LDA predicts that TeOBr2 (Pca21) (remark: doubtful: it includes the strain energy of another functional's geometry) has a ΔEf of -0.84 eV/atom.

PBEsol predicts that CsYTlInI6 (R3) has a C33 of 12.42 GPa, a C44 of 4.44 GPa, a Γ-point frequency of the computational cell's topmost phonon branch of 153.6 cm-1, a formation energy referenced to the R3 phases of CsYTl2I6 and CsYIn2I6 of -0.934 meV per atom, a Poisson's ratio (Hill) of 0.415 and a longitudinal sound velocity vl (polycrystalline) of 1.753 km s⁻¹.

BLYP gives TiS (I41md) a wavenumber of the lowest-lying optical phonon at the Brillouin zone centre (negative if imaginary) of 185.5 cm-1.

r2SCAN gives Au1 Ba1 Pb3 (I4mm, no. 107) a wavenumber of the lowest-lying optical phonon at the Brillouin zone centre (negative if imaginary) of 28.52 cm-1.

r2SCAN predicts that CoAs2O6 (P-31m) (remark: not the ground state) has a net magnetization of 0.33 μ_B/atom.

PBEsol gives Lu1 O4 Sr1 (Cm, no. 8) (remark: doubtful: a missing or small moment may come from starting with too little spin, or none; without LO-TO splitting) a highest Γ-point phonon frequency of 1022 cm-1.

mBJ predicts that Cd4 S1 Se4 Zn1 (Imm2, no. 44) (shear strain of +3% between the [100] and [010] directions) has a computed band gap of 2.03 eV.

r2SCAN predicts that Nb1 Se2 Te2 W1 (P3m1, no. 156) has a density of states within about 0.2 eV of the Fermi energy of 0.523 states/eV per atom.

r2SCAN gives Ca3 Cu2 Fe1 O6 (C2/m, no. 12) a theoretical density of 4.694 g/cm^3, a ⟨dNN⟩ of 2.035 Å, a cell length a of 8.346 Å, a cell length b of 5.448 Å, a cell parameter along the c axis of 6.316 Å and a lattice angle β of the conventional cell of 100.5 degrees.

PET-OMat-S (machine-learned potential) gives B3 In1 P2 Sb2 (P-4m2, no. 115) a ΔEf of 0.23 eV/atom.

vdW-DF-C09 gives Al1 In2 N3 (Pm, no. 6) (remark: doubtful: it includes the strain energy of another functional's geometry) a ΔEf of -0.64 eV/atom.

r2SCAN+rVV10 predicts that Ni2 Pt2 Ti1 (C2/m, no. 12) has a ΔEf of -0.52 eV/atom.

r2SCAN predicts that Cu2ZnZrSe4 (I-42m) (+4.5% shear strain between [001] and [100]) (remark: doubtful) has a static εr of 12.1.

PBEsol predicts that zinc-blende MgSe (F-43m) (-1.2% biaxial strain in the (001) plane) has an E(ε) − E(0) of 1.091 meV per atom and a mean biaxial stress (tension positive) of -0.515 GPa.

HSE06 gives C2 N2 Ni1 S1 Se1 (Cm, no. 8) a computed band gap of 2.35 eV.

r2SCAN gives In3GaAlN5 (R3m) a ΔEf of -0.40 eV/atom.